First-principles data

According to ωB97X-D3(BJ), the gas-phase reaction Pt(CH3)2(cod) + SiH2Cl2 → Pt(SiHCl2)(CH3)(cod) + CH4 (cod: 1,5-cyclooctadiene) has an internuclear separation of the reacting Pt–C bond in the first reactant of 2.06 Å, a Mayer bond index for the Pt-C bond that reacts in the first reactant of 0.93, a Pt Hirshfeld charge (first reactant) of 0.36 e, a reacting H-Si bond distance in reactant 2 of 1.47 Å and a Mayer bond order (MBO) of the reactive H–Si bond in the second reactant of 0.94. According to ωB97X-D3(BJ), the gas-phase ligand exchange Pt(CH3)3Cp + SiH3N(CH3)2 → Pt(N(CH3)2)(CH3)2Cp + SiH3CH3 has an internuclear separation of the reacting Pt–C bond in the first reactant of 2.05 Å, a Mayer bond index for the Pt-C bond that reacts in the first reactant of 0.94, a Pt Hirshfeld charge (first reactant) of 0.49 e, a reacting Si-N bond distance in reactant 2 of 1.72 Å, a Mayer bond order (MBO) of the reactive Si–N bond in the second reactant of 1.11 and a Hirshfeld charge at the Si center of the second reactant of 0.34 e. At the ωB97X-D3(BJ) level, the gas-phase protolysis Pt(CH3)(cod)(OH) + H2O → Pt(cod)(OH)2 + CH4 (cod: 1,5-cyclooctadiene) shows an internuclear separation of the reacting Pt–C bond in the first reactant of 2.04 Å, a Mayer bond index for the Pt-C bond that reacts in the first reactant of 0.93, a Pt Hirshfeld charge (first reactant) of 0.43 e, a reacting H-O bond distance in reactant 2 of 0.96 Å and a Mayer bond order (MBO) of the reactive H–O bond in the second reactant of 1.00. At the ωB97X-D3(BJ) level, the gas-phase protolysis Pt(CH3)2CpF + HF → Pt(CH3)CpF2 + CH4 shows an internuclear separation of the reacting Pt–C bond in the first reactant of 2.04 Å, a Mayer bond index for the Pt-C bond that reacts in the first reactant of 0.91, a Pt Hirshfeld charge (first reactant) of 0.53 e, a reacting H-F bond distance in reactant 2 of 0.93 Å and a Mayer bond order (MBO) of the reactive H–F bond in the second reactant of 0.97. At the ωB97X-D3(BJ) level, the ligand redistribution PtH(CH3)(CO)2(g) + BH3(g) → PtH2(CO)2(g) + BH2CH3(g) shows an internuclear separation of the reacting Pt–C bond in the first reactant of 2.09 Å, a Mayer bond index for the Pt-C bond that reacts in the first reactant of 0.86, a Pt Hirshfeld charge (first reactant) of 0.19 e, a reacting B-H bond distance in reactant 2 of 1.20 Å, a Mayer bond order (MBO) of the reactive B–H bond in the second reactant of 0.98 and a Hirshfeld charge at the B center of the second reactant of 0.18 e.